DFT results

ωB97M-V//ωB97X-D3(BJ) predicts that gaseous W(OH)4 (name: tetrahydroxotungsten) has a ground-state spin multiplicity of 1.
optB88-vdW//rev-vdW-DF2 gives CH3N(CH3)CHCH(CH3)O* → CH3N(CH2)CHCH(CH3)O* + H* on the Si-terminated NiSi2(111) surface (remark: not checked against measurements) a reaction energy (each species adsorbed separately) of -0.24 eV.
DFT (r2SCAN) predicts that an In atom (neighbours O at 2.06, 2.14, 2.16, 2.18 and 2.25 Å; nearest metal Zn at 3.04 Å; 5.19 Å from the defect) at an O vacancy holding one H (charge 0; as H on metal; the missing O was bonded to 1 Ga and 3 Zn; nearest metals Zn at 1.6 Å, Zn at 1.7 Å, Zn at 1.8 Å, Zn at 3.5 Å and Zn at 3.5 Å) in a-InGaZnO (In:Ga:Zn = 1:3:6) (remark: a learned potential made the glass; this form is never the stable one in HSE06) has a net s spin on the atom (in its PAW sphere) of 0.002 electrons, a net p spin on the atom (in its PAW sphere) of 0.001 electrons and a net d spin on the atom (in its PAW sphere) of 0.001 electrons.
DFT (PBEsol) predicts that polar orthorhombic (Pca21) ZrO2 with S on 6.25% of the anion sites (Zr32O60S4 supercell, zero stress) (remark: not checked against measurements) has a Hill bulk modulus of 191 GPa and a Hill shear modulus of 80 GPa.
ωB97M-V/SMD//B3LYP-D4 predicts that the aqueous cleavage of the Si-O bond of SiF3-OSi(CH3)3 (a cluster model of a silylated oxide or low-k film) by F⁻ (with 3 extra explicit water molecules and 1 M etchant, via an associative route) (remark: this method missed its lab check) has a Gibbs energy barrier at 25 °C (largest rise from the reactants or any minimum reached first) of 47.4 kJ/mol and a log10 of the Eyring rate per bond in s⁻¹ (25 °C, 1 mol/L of etchant) of 4.5.
B2GP-PLYP-D3(BJ)//ωB97X-D3(BJ) gives the gas-phase dissociative ionization e⁻ + Ta(NtBu)Br → TaBr⁺ + NtBu + 2 e⁻ (remark: not checked against measurements; a ground state's spin is unsure) a thermochemical threshold energy at 0 K of 13.66 eV.
r2SCAN + SOC + Boltzmann transport with a constant mean free path gives B2 AuMg (relaxed using the r2SCAN functional) (remark: not checked against measurements) a transverse orbital magnetoresistance Δρ/ρ (averaged over three axes, with field times mean free path at 100 T nm) of 0.54 %, a transverse orbital magnetoresistance Δρ/ρ (averaged over three axes, with field times mean free path at 1000 T nm) of 19 %, a longitudinal orbital magnetoresistance Δρ/ρ (averaged over three axes, with field times mean free path at 100 T nm) of 0.13 % and a longitudinal orbital magnetoresistance Δρ/ρ (averaged over three axes, with field times mean free path at 1000 T nm) of 5.1 %.
r2SCAN ΔSCF predicts that an O atom (neighbours Zn at 1.93 Å (which has 2 O), Zn at 2.05 Å (4 O), In at 2.14 Å (5 O), In at 2.15 Å (5 O); 3.14 Å from the defect) at an O vacancy (charge 0; the missing O was bonded to 1 In and 3 Zn; nearest metals Zn at 1.5 Å, Zn at 1.7 Å, Zn at 1.8 Å, In at 2.3 Å and Zn at 3.3 Å) in a-InGaZnO (In:Ga:Zn = 1:1:4) (remark: not checked against measurements; a learned potential made the glass) has a core-level O 1s binding-energy shift (relative to its element's mean in the defect-free film) of 0.05 eV.
B3LYP-D4/C-PCM predicts that the third transition state in the aqueous cleavage of the Sn-O bond of Sn(OH)3-OGa(OH)2(H2O) (a cluster model of an oxide of In, Ga, Zn or Sn, such as IGZO or ITO) by oxalic acid (3 further explicit waters, etchant at 1 mol/L, a path on which the metal first binds the new group; at this point: Sn-O breaks) has a Sn-O distance (bond to the leaving group) of 3.615 Å and a magnitude of the imaginary frequency of 69 cm-1.
rev-vdW-DF2 gives H atom transfer from adsorbed SiH2F to the Si-terminated C54-TiSi2(111) surface, leaving SiHF* a Si-H distance in the transition state (breaking bond) of 1.86 Å, a magnitude of the transition state's imaginary frequency (rigid slab) of 443 cm-1, a net Bader charge on the adsorbate in the transition state of -0.40 e and a zero-point correction to the forward barrier of -0.08 eV.
HSE06 on r2SCAN geometries gives a Zn atom (bonded to 4 O at 1.97 to 2.02 Å) in amorphous InGaZnO4 (cooled at 3 K/ps) (defect-free, quenched sample 4) (remark: such values missed their lab check; a learned potential made the glass) a quadrupole coupling C_Q of ⁶⁷Zn of 25.0 MHz.
r2SCAN+rVV10//rev-vdW-DF2 gives the dissociation of adsorbed SiCl3F into adsorbed SiCl2F and Cl on the Co/Si-terminated CoSi(100) surface (remark: the same calculation in rev-vdW-DF2 missed its lab check; DFT didn't follow the whole path; the slab's lower magnetic state isn't used) an activation barrier from the adsorbed reactant of 0.34 eV and an energy of the transition state relative to the gas-phase reactant of -0.37 eV.
rev-vdW-DF2 gives Sn in place of one Ti atom 1.3 Å below the Al-terminated γ-TiAl(110) surface (indices of the four-atom cell) a height of Sn above the clean surface's top atoms of -0.74 Å, a displacement of Sn from the lattice site of 0.57 Å, a distance from Sn to the nearest Ti of 2.81 Å, a distance from Sn to the nearest Al of 2.81 Å, a Bader charge of Sn of -1.10 e and a largest displacement of a host atom of 0.29 Å.
DFT (r2SCAN) gives an O atom (bonded to 1 In, 1 Ga and 1 Zn at 1.83 to 2.17 Å) in a-InGaZnO (In:Ga:Zn = 2:1:1) (melt-quench model no. 7, without defects) (remark: such values missed their lab check; a learned potential made the glass) a quadrupole coupling C_Q of ¹⁷O of 5.05 MHz and a field-gradient asymmetry η of 0.39.
ωB97M-V//r2SCAN+rVV10 predicts that the reaction O-HfCl(OH)2* + H2O → O-Hf(OH)3* + HCl (co-reactant's ligand exchange; following O-H* + HfCl4 → O-HfCl3* + HCl and then O-HfCl3* + H2O → O-HfCl2(OH)* + HCl and then O-HfCl2(OH)* + H2O → O-HfCl(OH)2* + HCl; the grafted Hf is bonded to one O and one OH of the surface) on α-cristobalite SiO2(101) surface with a single-silanol density of 4.9 nm⁻² (cell cross-section 1.63 nm² parallel to the surface) (remark: r2SCAN+rVV10 missed its lab check on barriers; the saddle may be that of another motion) has an activation barrier (from the adsorbed state) of 0.96 eV, a transition-state energy (relative to the separated reactants) of 0.16 eV, a reverse barrier (from the adsorbed products) of 0.09 eV and an overall barrier (largest rise from any state to a later one, desorption included) of 1.18 eV.
RPBE on r2SCAN+rVV10 geometries predicts that one V atom on substrate-free monolayer 1H-MoS2 with a Mo-centred vacancy complex that includes all six S neighbours, three from each face (remark: the same calculation in r2SCAN+rVV10 missed its lab check; the empty opening is metastable; a lower state that displaces an atom of the sheet isn't counted) has a binding energy (at its deepest site, against the free atom, positive if bound) of 5.86 eV and an energy relative to an adatom on the pristine sheet (at its deepest site) of -3.84 eV.